First-principles data

a shorted capacitor of tetragonal (P4mm) PbTiO3 (001) on SrO-ended SrRuO3(001) and under Ag(001), 17 cation planes thick, ending in TiO2, cubic perovskite SrRuO3 and fcc Ag strained to fit the film, abrupt single-domain model, polarized away from the top interface, planes counted from the interface that the polarization points away from; r²SCAN+rVV10 (remark: not checked against measurements; the top electrode is strained by up to 5.0%); layer-resolved density of states at EF for cation layer 13: 0.11 per eV per cation; layer-resolved density of states at EF for cation layer 14: 0.0028 per eV per cation; layer-resolved density of states at EF for cation layer 15: 0.35 per eV per cation; layer-resolved density of states at EF for cation layer 16: 0.0045 per eV per cation; layer-resolved density of states at EF for cation layer 17: 0.25 per eV per cation